DFT results

compound & system & functional & remark & electron affinity (adiabatic) [eV] & anion VDE [eV] \\
\hline
gaseous Hf(NHtBu)(OMe)3 & name: (tert-butylamido)trimethoxohafnium & PBE0-D3(BJ)//ωB97X-D3(BJ) & not checked against measurements; the ion is at best metastable & -0.53 & 0.41 \\